Calculated properties

Within B2GP-PLYP-D3(BJ)//ωB97X-D3(BJ), gaseous NiCl2(SMe2) (name: dichloro(dimethyl sulfide)nickel) (remark: not checked against measurements; a ground state's spin is unsure) is found to have an adiabatic IE of 9.45 eV.
Within B2GP-PLYP-D3(BJ)//ωB97X-D3(BJ), gaseous SeO2Br2 (name: dibromodioxoselenium) (remark: not checked against measurements; the ion is at best metastable) is found to have an adiabatic IE of 11.14 eV.
gaseous Os(OH)2 (name: dihydroxoosmium) was studied in B2GP-PLYP-D3(BJ)//ωB97X-D3(BJ) (remark: not checked against measurements; a ground state's spin is unsure), where its adiabatic IE equals 7.96 eV.
gaseous Al(iBu)2 (name: diisobutylaluminium) was studied in CCSD(T)//ωB97X-D3(BJ), where its adiabatic IE equals 5.66 eV.